Calculated properties

Crystal  System  Method  Remark  Result
Ta-terminated rock-salt TaN(111) / L12 Al3Sc(111) junction  bottom-up sequence, lattice matching 13:4 (surface cells), largest strain 1.6%, in-plane rotation of close-packed rows 14° per successive crystal  LAK + Landauer transport  the same calculation in r2SCAN missed its lab check on sharp joins of pure metals; an idealized interface  specific resistance 2.06 fΩ m²; mean electron reflection probability (incident from the lower TaN) 81.5 %; mean electron reflection probability (incident from the upper Al3Sc) 43.9 %; Landauer conductance per area 0.3050 ×10¹⁵ S/m²
Σ37 (743)[-111] symmetric tilt grain boundary in CsCl-type RhAl  -  LAK + Landauer transport  the same calculation in r2SCAN missed its lab check on pure metals' clean boundaries; may depend on the cell's size  specific resistance 3.00 fΩ m²; mean electron reflection probability 55.3 %; Landauer conductance per area 0.1842 ×10¹⁵ S/m²
the Σ29 (520)[001] symmetric tilt grain boundary in fcc Ir  -  r2SCAN + Landauer transport  this method missed its lab check; may not be converged  specific resistance 0.713 fΩ m²; mean electron reflection probability 59.3 %; Landauer conductance per area 0.8320 ×10¹⁵ S/m²
Σ97 (5 5 12)[1-10] symmetric tilt grain boundary in bcc Mo  -  PBEsol + Landauer transport  the same calculation in r2SCAN missed its lab check  specific resistance 0.710 fΩ m²; mean electron reflection probability 47.0 %; Landauer conductance per area 0.6620 ×10¹⁵ S/m²
the (011) twin boundary in MnP-type NiSi  -  PBEsol + Landauer transport  the same calculation in r2SCAN missed its lab check on pure metals' clean boundaries  specific resistance 1.77 fΩ m²; mean electron reflection probability 50.2 %; Landauer conductance per area 0.2836 ×10¹⁵ S/m²
Σ51 (117)[1-10] symmetric tilt grain boundary in fluorite NiSi2  -  PBEsol + Landauer transport  the same calculation in r2SCAN missed its lab check on pure metals' clean boundaries; a lower structure may exist; may depend on the cell's size  specific resistance 4.79 fΩ m²; mean electron reflection probability 72.7 %; Landauer conductance per area 0.1518 ×10¹⁵ S/m²
fcc Rh(111)/Si/fcc Rh(111) junction with 12.4 Si atoms per nm²  bottom layer first, close-packed rows kept parallel, leads in twinned orientation  LAK + Landauer transport  the same calculation in r2SCAN missed its lab check on sharp joins of pure metals; an idealized interface; a lower structure may exist  specific resistance 0.708 fΩ m²; mean electron reflection probability 61.1 %; Landauer conductance per area 0.8625 ×10¹⁵ S/m²
contact between two (010) faces of CuAl in the C2/m structure separated by 7.4 fluorine atoms per square nanometre  from bottom to top, no twist between close-packed directions  LAK + Landauer transport  the same calculation in r2SCAN missed its lab check on sharp joins of pure metals; an idealized interface; a lower structure may exist  specific resistance 1.19 fΩ m²; mean electron reflection probability 42.7 %; Landauer conductance per area 0.3598 ×10¹⁵ S/m²
(3 1 0) antiphase domain boundary with translation vector 1/2[1 -1 1] in ScAl with the CsCl structure  -  r2SCAN + Landauer transport  this method missed its lab check on pure metals' clean boundaries; without spin, though a magnetic state lies lower  specific resistance 2.73 fΩ m²; mean electron reflection probability 51.0 %; Landauer conductance per area 0.1869 ×10¹⁵ S/m²
the hcp Ru(0001) / L10 TiAl(101) junction  listed from the bottom up, matched at 4:2 surface cells, strained by up to 2.7%, close-packed rows parallel  r2SCAN + Landauer transport  this method missed its lab check on sharp joins of pure metals; an idealized interface; may not be converged; its magnetic state is unsure  specific resistance 1.27 fΩ m²; mean electron reflection probability (incident from the lower Ru) 72.2 %; mean electron reflection probability (incident from the upper TiAl) 45.6 %; Landauer conductance per area 0.4637 ×10¹⁵ S/m²
the (122) twin boundary in C54 TiSi2  with a the shortest axis and c the longest  LAK + Landauer transport  the same calculation in r2SCAN missed its lab check on pure metals' clean boundaries  specific resistance 1.65 fΩ m²; mean electron reflection probability 51.1 %; Landauer conductance per area 0.3094 ×10¹⁵ S/m²
the hcp Ru(0001) / 7.2 C atoms per nm² / CsCl-type RuAl(110) junction  listed from the bottom up, matched at 15:8 surface cells, strained by up to 2%, close-packed rows parallel  PBEsol + Landauer transport  the same calculation in r2SCAN missed its lab check on sharp joins of pure metals; an idealized interface  specific resistance 1.64 fΩ m²; mean electron reflection probability (incident from the lower Ru) 73.8 %; mean electron reflection probability (incident from the upper RuAl) 68.2 %; Landauer conductance per area 0.4331 ×10¹⁵ S/m²
Σ51 (551)[1-10] symmetric tilt grain boundary in fcc Au  -  LAK + Landauer transport  the same calculation in r2SCAN missed its lab check; a lower structure may exist  specific resistance 0.147 fΩ m²; mean electron reflection probability 11.7 %; Landauer conductance per area 0.7950 ×10¹⁵ S/m²
Al-terminated θ-CuAl2(110) / 7 atomic planes of Ta-terminated rock-salt TaN(111) / Al-terminated θ-CuAl2(110) junction  bottom-to-top order, 3:7:3 commensurate interface supercell (surface cells per layer), max. strain 2.1%, layer-to-layer twist of close-packed rows 17°, then 17°  LAK + Landauer transport  the same calculation in r2SCAN missed its lab check on sharp joins of pure metals; an idealized interface; may not be converged; a lower structure may exist  specific resistance 3.51 fΩ m²; mean electron reflection probability 75.6 %; Landauer conductance per area 0.2152 ×10¹⁵ S/m²
Si-terminated fluorite CoSi2(111) / 4 atomic planes of hcp Ru(0001) / Si-terminated fluorite CoSi2(111) junction  bottom/middle/top, surface cell ratio 7:13:7, ε_max = 1.3%, in-plane rotation of close-packed rows between adjacent crystals 5° (lower interface), 5° (upper interface), leads co-oriented  r2SCAN + Landauer transport  this method missed its lab check on sharp joins of pure metals; an idealized interface  specific resistance 2.75 fΩ m²; mean electron reflection probability 69.5 %; Landauer conductance per area 0.2522 ×10¹⁵ S/m²
fcc Cu(111) capped by fcc Rh(111)  lowest-energy of 3 small configurations, bottom to top, 13:12 surface-cell matching, strain up to 1.1%, close-packed rows rotated 16° between crystals, ~25% of atoms randomly swapped between the two interface planes  LAK + Landauer transport  the same calculation in r2SCAN missed its lab check on sharp joins of pure metals; the mixing is imposed, and needn't be stable  specific resistance 0.645 fΩ m²; mean electron reflection probability (incident from the lower Cu) 31.7 %; mean electron reflection probability (incident from the upper Rh) 66.4 %; Landauer conductance per area 0.7607 ×10¹⁵ S/m²
the bcc Mo(110) / CsCl-type NiAl(110) junction  listed from the bottom up, matched at 6:4 surface cells, strained by up to 2.5%, each crystal's close-packed rows turned from the last one's by 16°  r2SCAN + Landauer transport  this method missed its lab check on sharp joins of pure metals; an idealized interface  specific resistance 1.67 fΩ m²; mean electron reflection probability (incident from the lower Mo) 65.5 %; mean electron reflection probability (incident from the upper NiAl) 63.4 %; Landauer conductance per area 0.3868 ×10¹⁵ S/m²
asymmetric 31-degree grain boundary with boundary planes (-5 -3 4) and (-3 2 1) in theta-phase CuAl2  -  r2SCAN + Landauer transport  this method missed its lab check on pure metals' clean boundaries  specific resistance 0.999 fΩ m²; mean electron reflection probability (incident from the (-5 -3 4) grain) 49.4 %; mean electron reflection probability (incident from the (-3 2 1) grain) 47.8 %; Landauer conductance per area 0.4866 ×10¹⁵ S/m²
Σ43 (335)[1-10] symmetric tilt grain boundary in rock-salt ZrN  -  r2SCAN + Landauer transport  this method missed its lab check on pure metals' clean boundaries  specific resistance 1.38 fΩ m²; mean electron reflection probability 61.3 %; Landauer conductance per area 0.4447 ×10¹⁵ S/m²
the fcc Rh(111) / 7 atomic planes of bcc Mo(110) / fcc Rh(111) junction  listed from the bottom up, matched at 6:5:6 surface cells, strained by up to 3%, each crystal's close-packed rows turned from the last one's by 19° then 19°, the two leads twinned  LAK + Landauer transport  the same calculation in r2SCAN missed its lab check on sharp joins of pure metals; an idealized interface  specific resistance 2.01 fΩ m²; mean electron reflection probability 81.9 %; Landauer conductance per area 0.4085 ×10¹⁵ S/m²
the asymmetric 40.5° grain boundary (5 -14 3)/(-5 -13 6) (Σ23) in bcc W  -  PBEsol + SOC + Landauer transport  the same calculation in r2SCAN missed its lab check  specific resistance 1.71 fΩ m²; mean electron reflection probability (incident from the (5 -14 3) grain) 57.8 %; mean electron reflection probability (incident from the (-5 -13 6) grain) 57.0 %; Landauer conductance per area 0.3367 ×10¹⁵ S/m²
bcc Mo(110) / about 7 Å of melt-quenched MoO2 / bcc W(110) junction  mean of 3 small samples, listed from the bottom up, strained by up to 0.3%, close-packed rows parallel  r2SCAN + Landauer transport  this method missed its lab check on sharp joins of pure metals; a learned potential made the glass; the film has reacted with the leads  specific resistance 10.7 fΩ m²
the N-terminated rock-salt TiN(111) / C54 TiSi2(001) junction  listed from the bottom up, matched at 7:3 surface cells, strained by up to 2.3%, each crystal's close-packed rows turned from the last one's by 18°, with a the shortest axis and c the longest  PBEsol + Landauer transport  the same calculation in r2SCAN missed its lab check on sharp joins of pure metals; an idealized interface; a lower structure may exist  specific resistance 2.49 fΩ m²; mean electron reflection probability (incident from the lower TiN) 80.0 %; mean electron reflection probability (incident from the upper TiSi2) 51.7 %; Landauer conductance per area 0.2648 ×10¹⁵ S/m²
Σ13 (431)[-111] symmetric tilt grain boundary in L12 Al3Sc  -  PBEsol + Landauer transport  the same calculation in r2SCAN missed its lab check on pure metals' clean boundaries  specific resistance 1.74 fΩ m²; mean electron reflection probability 49.8 %; Landauer conductance per area 0.2861 ×10¹⁵ S/m²